Computed values

| Formula | Symmetry | Case | Functional | Remark | Result |
|---|---|---|---|---|---|
| gas-phase reaction SiH4 + H2S → SiH3(SH) + H2 | - | - | ωB97M(2)//PBE0-D3(BJ) | not checked against measurements | reaction enthalpy at 298 K -34.5 kJ/mol |
| calcium monosilicide | Cmcm | Ca_i, lowest-energy non-dumbbell interstitial found, in an open site | RPBE + dilute-defect thermodynamics with r²SCAN vibrations | not checked against measurements | log10 of the equilibrium concentration per lattice site at 400 °C (stoichiometric crystal) -27.2; log10 of the equilibrium concentration per lattice site at 400 °C (0.2 at.% excess Ca) -20.9; log10 of the equilibrium concentration per lattice site at 400 °C (0.2 at.% excess Si) -32.4 |
| 4H-carborundum | - | Ru diffusing interstitially, path: the lowest for long-range travel within one plane, charge +2 | DFT-HSE06 | a rival form or path lies close; not checked against measurements | migration volume (positive if pressure raises the barrier) 5.8 Å³; slope of the migration barrier with tensile biaxial strain in the (001) plane -83 meV/%; slope of the migration barrier with tensile strain under uniaxial stress along [100] (minimum over orientations) -60 meV/%; slope of the migration barrier with tensile strain under uniaxial stress along [100] (maximum over orientations) 9 meV/% |
| SnNbS2 | P6_3/mmc | cell and coordinates from the r²SCAN meta-GGA | r²SCAN + SOC + Boltzmann transport with a constant mean free path | the same calculation in r2SCAN missed its lab check; the mean Hall coefficient's sign depends on the scattering that is assumed; so anisotropic that a polycrystal's value can lie far from the mean | apparent carrier density from the size of the mean Hall coefficient at 295 K 1.45 ×10²² cm⁻³; Hall mobility at 295 K per nm of mean free path 1.82 cm²/(V s) |
| tetragonal rutile stannic oxide | - | Ga_Sn-F_O pair, charge 0, atom: F with 2 Sn at 2.14 to 2.16 Å, 1 Ga at 2.29 Å and 1 O at 2.59 Å, part of the defect | DFT-r2SCAN | - | Bader charge of F (ground state) -0.79 e |
| InGaZnO4 in a low-density amorphous state at 5.24 g/cm³ | - | O atom (bonded to 2 In and 1 Zn; to 2 In, 1 Ga and 1 Zn without the defect; 3.53 Å from the defect) at an O vacancy holding two H (charge +2; as one H on metal and a hydroxyl; the missing O was bonded to 2 In and 2 Zn; nearest metals Zn at 1.9 Å, Zn at 2.0 Å, In at 2.3 Å, In at 2.7 Å and Ga at 3.5 Å) | DFT-r2SCAN | not checked against measurements; a learned potential made the glass; without the cell's charged background, about 0.2 eV higher per unit of positive charge; with the core hole its sign may differ | initial-state O 1s binding-energy shift (relative to its element's mean in the defect-free film) -0.23 eV; initial-state O 1s binding-energy shift (relative to the same atom without the defect) -0.72 eV |
| Ni substituting for Ti at the (011) twin boundary in C54 TiSi2 | - | areal solute density 0.88 atoms/nm², lattice parameters ordered a < b < c | r²SCAN + Landauer transport | this method missed its lab check on pure metals' clean boundaries; may not be converged | specific resistance added to the clean boundary's 0.424 fΩ m²; specific resistance 1.25 fΩ m²; mean electron reflection probability 43.3 %; Landauer conductance per area 0.3467 ×10¹⁵ S/m² |
| reaction GaH2(NH3)(g) + e⁻ → GaH(NH3)⁺(g) + H(g) + 2e⁻ | - | - | r²SCAN-D4//ωB97X-D3(BJ) | not checked against measurements | thermochemical threshold energy at 0 K 9.00 eV |
| elementary step SiH2(CH3)2* + * → SiH(CH3)2* + H* on Mo(110) | - | - | optB88-vdW//rev-vdW-DF2 | not checked against measurements | reaction energy (each species adsorbed separately) -0.31 eV |
| adsorbate-free Ru(0001) | - | C atom (bonded to H, O and C, and to Ru of the surface) of intact adsorbed benzaldehyde, areal coverage of 0.99 per square nanometer | r²SCAN ΔSCF on r²SCAN+rVV10 geometries | its lab check passed, but had no case like this | core-level C 1s binding energy (from the Fermi level, calibrated to one measured line) 285.04 eV |
| wurtzite GaN alloyed with Er at 16.7% of the cation sites | - | unstressed single-domain crystal, disorder represented by a single Ga40Er8N48 quasirandom cell | r²SCAN+rVV10 | this method missed its lab check | piezoelectric constant d33 7.0 pm/V; piezoelectric constant d31 -3.2 pm/V; piezoelectric constant d15 -4.2 pm/V; piezoelectric constant d33,f of a clamped film (along c) 4.49 pm/V |
| adsorbate-free Rh(111) | - | C atom (in CH3; bonded to 3 H, and to 3 Rh of the surface) of reacted GaMe3 (split into CH3Ga (on Rh) and 2 × CH3 (on Rh)), areal coverage of 1.01 per square nanometer | PBEsol ΔSCF on r²SCAN+rVV10 geometries | its lab check passed, but had no case like this; other products may be lower | core-level C 1s binding energy (from the Fermi level, calibrated to one measured line) 284.20 eV |
| amorphous Al2O3 with 7.2 F/nm² | - | reaction Al* + 3 F* + Hacac(g) → Al vacancy + AlF2(acac)(g) + HF(g) at a top Al atom (originally bonded to 2 O and 2 F), cell area 1.11 nm² | RPBE//r²SCAN+rVV10 | r2SCAN+rVV10 missed its lab check on which materials etch; one patch of a glass that a learned potential made; the surface is metastable, as it has a lower form | overall reaction energy per atom removed 0.87 eV |
| H/Ge(111) at a coverage of one H on every top-layer Ge atom | - | etch step (*Ge)3GeH + HF(g) + HF(g) → (*Ge)3GeF + HF(g) + H2(g) (HF replacing H, with a second HF as the proton's relay), in-plane cell area of 1.25 nm² | transition-state theory on rev-vdW-DF2//r²SCAN+rVV10 | r2SCAN+rVV10 missed its lab check on barriers | log10 of the rate constant of crossing the barrier in s⁻¹ (from the adsorbed state, 25 °C) -3.7; log10 of the rate constant of crossing the barrier in s⁻¹ (from the adsorbed state, 250 °C) 2.9; log10 of the rate constant of crossing the barrier in s⁻¹ (from the adsorbed state, 600 °C) 6.3 |
| platinum | Fm-3m | freestanding (111) thin film (t = 0.45 nm), number of atomic layers N = 2 | r²SCAN on rescaled PBEsol geometries | - | density of states at the Fermi level 1.96 states/(eV atom) |
| thermal atomic layer deposition of WSi2 from WCl5 followed by SiH3N(CH3)2 on the Si-terminated (112) surface of tetragonal WSi2 | - | doses: 10 Pa for 2 s then 100 Pa for 10 s, with 5 s purges | a mean-field microkinetic model on r²SCAN+rVV10//rev-vdW-DF2 (worse than guessing on published processes) | this model missed its lab check; some by-products' volatility is assumed; saturation is unsure, as dense layers rebuild the surface; self-limited growth; the amount may depend on the film's assumed reach | net Si growth per cycle (400 °C) 3.3 atoms/nm²; net W growth per cycle (400 °C) 1.6 atoms/nm² |
| gas-phase dissociation InCpMe2⁻ (rearranged) → InCpMe + CH3⁻ | - | - | ωB97M-V//ωB97X-D3(BJ) | not checked against measurements | dissociation energy at 0 K 3.03 eV |
| gas-phase dissociation GaMe2(NMe3) → GaMe2 + NMe3 | - | - | ωB97M-V//ωB97X-D3(BJ) | not checked against measurements | bond dissociation energy at 0 K 0.72 eV |
| a-InGaZnO (In:Ga:Zn = 1:1:2) | - | O atom (bonded to 1 Ga and 2 Zn; 2.95 Å from the defect) at interstitial H (charge -1; as a hydroxyl; nearest metals Zn at 2.4 Å, Zn at 2.4 Å, Zn at 2.5 Å, Ga at 2.8 Å and In at 3.0 Å) | DFT-r2SCAN | such values missed their lab check; a learned potential made the glass; it may ionize in a larger cell; metals trap two of the electrons, and in HSE06 such forms are almost never as stable as charge +1 | quadrupole coupling C_Q of ¹⁷O 6.17 MHz; field-gradient asymmetry η 0.17 |
| isolated neutral Ti–Lu diatomic system | - | lowest state found, referenced to the free atoms | scalar-relativistic Hartree-Fock | not checked against measurements | interaction energy (0.3 Å apart) 8795.6 eV; interaction energy (0.35 Å apart) 5852.0 eV; interaction energy (0.4 Å apart) 3989.5 eV; interaction energy (0.45 Å apart) 2767.0 eV; interaction energy (0.5 Å apart) 1968.4 eV; interaction energy (0.6 Å apart) 1070.1 eV |
| gaseous VMe2 | - | name: dimethylvanadium | ωB97M-V without VV10//ωB97X-D3(BJ) | not checked against measurements | mean static electronic polarizability 10.8 Å³ |
| W | Im-3m | randomly placed P atoms on W sites, 3.0 per 100 lattice sites | LDA on PBEsol geometries | - | density of states at the Fermi level 0.47 states/(eV atom) |
| aluminium | Fm-3m | decohesion at a (111) layer of gold atoms substituting for aluminum, Au areal density 3.63 nm⁻², i.e. 1 per 4 in-plane primitive cells, uncharged cell, interlayer spacing 2.30 Å at the cut | DFT-r2SCAN | - | traction (at a rigid opening of 0.25 Å) 10.5 GPa; traction (at a rigid opening of 0.45 Å) 12.7 GPa; traction (at a rigid opening of 0.65 Å) 11.9 GPa; traction (at a rigid opening of 0.9 Å) 9.32 GPa; traction (at a rigid opening of 1.4 Å) 5.30 GPa; traction (at a rigid opening of 2.2 Å) 2.26 GPa |
| gaseous InCl2(NH2) | - | name: amidodichloroindium | B2GP-PLYP-D3(BJ)//ωB97X-D3(BJ) | not checked against measurements | vertical ionization energy 10.20 eV; adiabatic ionization energy 9.35 eV; vertical electron affinity 0.57 eV; adiabatic electron affinity 1.75 eV; anion vertical detachment energy 3.00 eV |
| gas-phase dissociative ionization e⁻ + BCl2(dmp) → BCl(dmp)⁺ + Cl + 2 e⁻ | - | dmp: 3-dimethylaminopropyl | PBE0-D3(BJ)//ωB97X-D3(BJ) | not checked against measurements | thermochemical threshold energy at 0 K 9.62 eV |
| substrate-free HfO2 film with a thickness of 6 cation layers, cut parallel to the (010) plane of the polar Pca21 crystal | - | bulk P along [001], HCl surface density of 1 per 26 Å² on each of the two faces | one-shot HSE06 on r²SCAN+rVV10 orbitals and geometries | not checked against measurements | surface energy (mean of both faces, relative to the crystal and free HCl at 0 K) 0.76 J/m²; energy relative to the bulk monoclinic (P21/c) phase and free HCl at 0 K 280.4 meV per cation; energy of the crystal that it was cut from relative to the bulk monoclinic (P21/c) phase 71.9 meV per cation; energy change from the bare film (per HCl taken up, negative if favorable) -1.926 eV |
| the aqueous cleavage of the Si-N bond of Si(NH2)3-N(SiH3)2 (a cluster model of silicon nitride) by H2PO4⁻ | - | 3 further explicit waters, etchant at 1 mol/L, associative path | LC-ωPBE-D3(BJ)/SMD//B3LYP-D4 | this method missed its lab check | Gibbs energy of the product complex relative to the separated reactants (25 °C) -71.5 kJ/mol |
| the gas-phase reaction PH3 + NH3 → PH2(NH2) + H2 | - | - | transition-state theory on ωB97M(2)//PBE0-D3(BJ) | not checked against measurements; the barrier from the reactants' complex may be much higher | log10 of the rate per molecule in s⁻¹ under 100 Pa of the co-reactant (200 °C) -26.5; log10 of the rate per molecule in s⁻¹ under 100 Pa of the co-reactant (300 °C) -21.3; log10 of the rate per molecule in s⁻¹ under 100 Pa of the co-reactant (400 °C) -17.6 |
| gas-phase reaction Te(NEt2)2 + H2O → Te(NEt2)(OH) + HNEt2 | - | - | ωB97M(2)//PBE0-D3(BJ) | not checked against measurements; the barrier from the reactants' complex may be much higher | activation enthalpy at 298 K (one step, from separated reactants) 33.3 kJ/mol |
| β-Si3N4 (0001) with surface densities of 6.0 nm⁻² for NH2 and 6.0 nm⁻² for NH | - | C atom (bonded to 3 H and C; one of 8 alike) of intact adsorbed Ti(OiPr)4, areal coverage of 0.67 per square nanometer | r²SCAN on r²SCAN+rVV10 geometries | - | Bader charge of C (ground state) -0.02 e; Bader charge of C (with the core hole, counting its charge) -1.10 e; adsorbate's gain of Bader electrons with the core hole (which overstates the charge transfer) 0.08; range of the initial-state C 1s shifts over the like atoms (highest less lowest) 0.43 eV |
| tetragonal P42/nmc ZrO2 with Ti substituting 6.25% of the cations | - | εxx = εyy = -3% referred to the polar phase's (001) plane, this phase's own lowest-energy orientation, one SQS realization, Zr30Ti2O64 | r²SCAN+rVV10 | this method missed its lab check | mean static permittivity (at fixed strain) 40.9; static permittivity normal to the film (at fixed strain, with its fourfold axis along the film's normal) 18.4; lowest principal static permittivity (at fixed strain) 18.3; middle principal static permittivity (at fixed strain) 48.4; highest principal static permittivity (at fixed strain) 56.1 |
| magnesium-doped HfO2, antipolar orthorhombic phase (Pbca), 3.12% of cation sites doped, 1.56% of oxygen sites vacant as compensation | - | relaxed lattice parameters and positions (zero stress), one Hf31MgO63 SQS, no configurational averaging | r²SCAN+rVV10 | not checked against measurements | energy relative to the polar Pca21 phase -16.3 meV per formula unit |